DFT results

r²SCAN predicts that Rb2CuVO4 (space group #11) has a computed Eg of 2.47 eV.

r²SCAN predicts that KLaGe (space group #62) has a computed Eg of 0.84 eV.

HSE gives Hf3SiO8 (space group #121) a computed Eg of 6.32 eV.

HSE gives Ba2PaVO6 (space group #225) a computed Eg of 2.69 eV.